{"compound": "C18H28CuN6O10", "space_group": "P-1", "method": "HSE06 hybrid DFT", "theoretical E_gap [eV]": 2.22}